Calculated properties

With HISS, we obtain for a two-dimensional crystal of ScI₃ (scandium iodide) (space group R3̄, No. 148) (1 layer) an ionization energy of 7.28 eV.
With HSE06, we obtain for La6InPbGe (space group P-6) a V/N of 32.8 A^3/atom.
With r²SCAN, we obtain for Sr₃In₄Ga₂ (010) (space group C2/m, No. 12) (4.9 Å film) a mean density of states in a window of roughly ±0.2 eV centred on EF of 0.605 states/eV per atom.
With SevenNet-0 (machine-learned potential), we obtain for Ti9Sc2Al25 (space group Cm) (close pair) a defect–defect interaction energy (negative if attractive) of 0.769 eV.
Calculations on a neutral Rh-on-Ge antisite in Ba2Rh5Ge4 (space group Fmmm) (33-atom cell, from the pure elements) with PBEsol yield a formation energy E_f of 2.15 eV.
Calculations on YBiO2I2 (space group P4mm) with HSE06+D3(BJ) yield a theoretical largest spacing between adjacent energy levels near the Fermi level of 2.644 eV and a theoretical E_gap (HOMO-LUMO) of 2.644 eV.
With HSE06, we obtain for Pb substituting for Ga in Mg4RhGa (space group I4/mcm) (1 in 4) a mean density of states in a window of roughly ±0.4 eV centred on EF of 0.301 states/eV per atom.
Calculations on a neutral Ag antisite on the Al site in Ca₅Ag₂Al (space group Fmmm, No. 69) (32-atom cell) with PBEsol yield a mean density of states in a window of roughly ±0.4 eV centred on EF of 0.689 states/eV per atom.
With HSE06, we obtain for a Mg atom occupying a Zn lattice site in ZnAl (space group P4/mmm, No. 123) (1 in 16) a mean density of states in a window of roughly ±0.4 eV centred on EF of 0.297 states/eV per atom.
Calculations on the (100) surface of NiAl2 (space group Immm) (6.2 Å film) with r²SCAN yield a mean density of states in a window of roughly ±0.2 eV centred on EF of 0.361 states/eV per atom.
With PBEsol, we obtain for a Bi atom occupying a Ge lattice site in Sc₂Ge (space group P4/nmm, No. 129) (1 in 8) a substitutional energy of 0.35 eV.
Calculations on a Ta atom occupying a Nb lattice site in TiNbCo₄Ag₂ (space group P4̄m2, No. 115) (1 in 4) with PET-OMat-S (machine-learned potential) yield a substitutional energy of -0.24 eV.
With HSE06, we obtain for SnF3 (space group Fm-3m) a theoretical largest spacing between adjacent energy levels near the Fermi level of 3.876 eV and a theoretical E_gap (HOMO-LUMO) of 3.876 eV.
With PBEsol, we obtain for a neutral Rh-on-Mg antisite in MgTiIrRh (space group F-43m) (32-atom cell, from the pure elements) a formation energy E_f of 1.98 eV.
With N12, we obtain for a neutral vacancy on the Ag sublattice in TaCo₄Ag (space group F4̄3m, No. 216) (24-atom cell, from the pure elements) (remark: doubtful: it includes the strain energy of another functional's geometry) a formation energy E_f of 2.42 eV.
With r²SCAN, we obtain for a neutral Sb vacancy (site 2 of 2) in Sr8BiSb5 (space group I-4) (28-atom cell) a mean density of states in a window of roughly ±0.4 eV centred on EF of 0.433 states/eV per atom.
With MS1, we obtain for a two-dimensional crystal of TaNi₂Te₃ (space group P2₁/m, No. 11) (1 layer) a mean density of states in a window of roughly ±0.2 eV centred on EF of 0.384 states/eV per atom.
Calculations on NiBr₂ (nickel bromide) (space group P2₁/c, No. 14) with r2SCAN+rVV10 yield a theoretical band-gap energy of 0.18 eV. Measurements on NiBr2 (phase not stated) find a band gap of 3.5 eV (charge-transfer gap).
Calculations on ordered Mg₀.₁Zn₀.₄Cd₀.₁Hg₀.₄Se₀.₄Te₀.₆ (space group P1, No. 1) with PET-MAD-S 1.6+D3(BJ) (machine-learned potential) yield a B0 of 47 GPa.
With LDA, we obtain for Mg₂NiO₄ (space group Cmmm, No. 65) a V/N of 9.8 A^3/atom.
With PBEsol, we obtain for BaPdSi₃ (100) (space group I4mm, No. 107) (8.7 Å film) an E_surf of 0.92 J m⁻².
Calculations on LiCuAl₂Se₄ (space group I4̄2m, No. 121) with r²SCAN yield a c44 of 31.35 GPa, a Poisson's ratio (Voigt–Reuss–Hill average) of 0.304, a vL (polycrystal) of 4.691 km s⁻¹, a transverse sound velocity vt of the polycrystalline aggregate of 2.490 km s⁻¹ and a Debye temperature from elastic wave velocities of 294.7 K.
With HSE06, we obtain for a Si atom occupying a Sb lattice site (site 1 of 2) in Ga₇As₅Sb₂ (space group Cm, No. 8) (1 in 6) a substitutional energy of 0.77 eV.
With MACE-MPA-0 (machine-learned potential), we obtain for ordered Mg₀.₈Zn₀.₂S₀.₈Se₀.₂ (space group Cm, No. 8) a V/N of 23.4 A^3/atom.